According to SCAN, TaCrN2 (P3m1) (no spin) has a D(E) averaged from about 0.4 eV below to about 0.4 eV above E_F of 0.560 states/eV per atom.
According to GGA-PBE, InCu3O2 (Pmma) (remark: doubtful: the average over energy may be far from the value at the Fermi level itself, and can even change the other way) has a D(E) averaged from about 0.4 eV below to about 0.4 eV above E_F of 0.155 states/eV per atom.
At the GGA-PBEsol level, ScNi6C2Te2 (Pm) shows a D(E) averaged from about 0.4 eV below to about 0.4 eV above E_F of 0.559 states/eV per atom.
At the GGA-PBEsol level, ReMoO6 (P6/mmm) (+3% biaxial strain in the (10-10) plane, other dimensions held) (remark: doubtful) shows a D(E) averaged from about 0.4 eV below to about 0.4 eV above E_F of 0.248 states/eV per atom and an energy difference ΔE with respect to the unstrained lattice of 36.88 meV per atom.
At the GGA-PBE level, Ca2Cu (Pnma) (+1.2% axial strain in the [100] direction) shows a D(E) averaged from about 0.4 eV below to about 0.4 eV above E_F of 0.778 states/eV per atom.
According to GGA-PBE, Pb6O (P-31c) ((0001) biaxial strain, ε_∥ = -3%, ε_⊥ = 0) has a D(E) averaged from about 0.4 eV below to about 0.4 eV above E_F of 0.445 states/eV per atom and an average in-plane stress (σ_xx + σ_yy)/2 (tensile > 0) of -3.080 GPa.
According to LDA, Pb3HfNb2O9 (Cmmm) has a D(E) averaged from about 0.4 eV below to about 0.4 eV above E_F of 0.302 states/eV per atom.
At the GGA-PBE level, MnPt6Si (P4/mmm) (remark: not the ground state) shows a D(E) averaged from about 0.4 eV below to about 0.4 eV above E_F of 0.669 states/eV per atom.
According to GGA-PBEsol, HfMo2N3 (C2/m) (uniaxial strain ∥ [010]: +1.6%, transverse dimensions constant) has a D(E) averaged from about 0.4 eV below to about 0.4 eV above E_F of 0.364 states/eV per atom.
At the PBE+D3(BJ) level, V2WMoS8 (P-6m2) (-1% axial strain in the [1-100] direction) shows a D(E) averaged from about 0.4 eV below to about 0.4 eV above E_F of 0.300 states/eV per atom, an electron spin polarization in an energy window around E_F of -18.04 %, a maximum atom-resolved spin moment of 0.595 Bohr magnetons, an energy difference ΔE with respect to the unstrained lattice of 1.082 meV per atom and a σ (uniaxial, tension positive) of -2.042 GPa.
According to LDA, HfNb2TiO8 (Cmm2) (-3% axial strain in the [001] direction) (remark: doubtful) has a D(E) averaged from about 0.4 eV below to about 0.4 eV above E_F of 0.490 states/eV per atom.
At the LDA level, AuAg9In2 (P4/mmm) (under biaxial strain of -2.4% in the (100) plane) (remark: doubtful) shows a D(E) averaged from about 0.4 eV below to about 0.4 eV above E_F of 0.266 states/eV per atom.